{"formula": "titanium orthosilicate (TiSiO4)", "sg": "Cmmm", "case": "neutral V_O defect (next to 1 Si and 2 Ti), 24-atom supercell", "xc": "HSE06", "calculated widest gap near the Fermi level [eV]": 2.325, "calculated gap between filled and empty levels [eV]": 1.125}
{"formula": "MgZn4S4Se", "sg": "R3m", "xc": "PET-MAD-S 1.6 (machine-learned potential)", "elastic constant C44 [GPa]": 25.43, "Poisson's ratio (Hill average)": 0.308, "longitudinal speed of sound in a polycrystal [km/s]": 5.242, "transverse speed of sound in a polycrystal [km/s]": 2.760, "elastic Debye temperature [K]": 334.1}